Formula & Space group & System & Method & Remark & Substitutional energy [eV] \\
\hline
K2BaBiH & P2/m & La substituting for Ba, 1 in 6 & MS2 & doubtful: it includes the strain energy of another functional's geometry & 0.9 \\
SrPdSi3 & I4mm, tetragonal & Ge dopant on a Si site (5-fold site), 1 out of 27 & optB88-vdW & doubtful: it includes the strain energy of another functional's geometry & 0.0 \\
Ti2IrRhCo2Al2 & P-4m2, tetragonal & Nb dopant on a Ti site, 1 out of 8 & r2SCAN+rVV10 & doubtful: it includes the strain energy of another functional's geometry & 1.0 \\
ScTiNi4Al2 & P4/mmm, tetragonal & Cd dopant on an Al site (14-fold site), 1 out of 8 & r2SCAN+SOC & doubtful: it includes the strain energy of another functional's geometry & 1.2 \\
Sc3InN4 & Cmmm, orthorhombic & Zr dopant on a Sc site (site 3 of 3), 1 out of 12 & PET-MAD-S 1.6 (machine-learned potential) & - & 0.1 \\
CuAl2-type Ta2Ni & I4/mcm, tetragonal & Pt dopant on a Ni site, 1 out of 8 & r2SCAN & - & -0.8 \\
Ba3Pd2Zn4 & C2/m, monoclinic & Mg dopant on a Zn site (next to 1 Pd and 2 Zn), 1 out of 12 & r2SCAN & - & 0.5 \\
Tl3PO4 & P63, hexagonal & Sn dopant on a P site, 1 out of 4 & SevenNet-l3i5 (machine-learned potential) & - & 5.1 \\
Sc4Au3Sn & R-3m & Al substituting for Sn, 1 in 4 & MACE-MPA-0 (machine-learned potential) & - & 0.1 \\
HfTaNb & P3m1, trigonal & vanadium dopant on a Nb site, 1 out of 9 & r2SCAN+D3(BJ)-ATM+SOC & doubtful: it includes the strain energy of another functional's geometry & 0.3 \\
LuPdSn & P31m, trigonal & Hf dopant on a Lu site, 1 out of 9 & SevenNet-l3i5 (machine-learned potential) & - & 0.6 \\
Zr3GeO8 & I-42m, tetragonal & Pd dopant on a Zr site (4-fold site), 1 out of 12 & r2SCAN & - & 11.2 \\
Cd2SnO4 & Pbam & Se substituting for Cd, 1 in 8 & r2SCAN & - & 4.1 \\
Sn2Ge7Si7 & Pm, monoclinic & Pb dopant on a Sn site (next to 3 Ge and 1 Si), 1 out of 4 & r2SCAN & - & 0.6 \\
orthorhombic SiSe2 & - & Pt dopant on a Si site, 1 out of 12 & PBEsol & doubtful: it includes the strain energy of another functional's geometry & 2.2 \\
Ga4Al2P3Sb3 & Pm, monoclinic & B dopant on a Ga site (next to 1 P and 3 Sb), 1 out of 8 & PBEsol+D3(BJ) & doubtful: it includes the strain energy of another functional's geometry & 0.9 \\
Ag7Al3 & P-1 & Pb substituting for Al (next to 12 Ag), 1 in 9 & r2SCAN & - & 0.8 \\
SrYCuSe3 & Cmcm, orthorhombic & Pb dopant on a Cu site, 1 out of 6 & HSE06 & doubtful: it includes the strain energy of another functional's geometry & 3.6 \\
SrSnO3 & R-3c, rhombohedral & Sb dopant on a Sn site, 1 out of 8 & PBEsol & - & 1.3 \\
A15 Mo3Ge & Pm-3n & W substituting for Mo, 1 in 24 & r2SCAN+SOC & doubtful: it includes the strain energy of another functional's geometry & 0.5 \\
Y6Co2Zn & Immm, orthorhombic & Hf dopant on an Y site (13-fold site), 1 out of 24 & optB88-vdW & doubtful: it includes the strain energy of another functional's geometry & 0.3 \\
Ga4Al2PAs5 & R3, rhombohedral & Te dopant on an As site (site 2 of 3), 1 out of 20 & PBEsol & - & 0.9 \\
AlB3As4 & R3m & Te substituting for As (site 4 of 4), 1 in 16 & LDA & doubtful: it includes the strain energy of another functional's geometry & 1.8 \\
KTe & P-62m & Sr substituting for K (site 1 of 2), 1 in 18 & HSE06 & doubtful & -1.5 \\